an AgNbSe₃(100) slab (No. 63) (film thickness 5.2 Å) was studied in hybrid DFT (HSE06), where its work function equals 5.7 eV.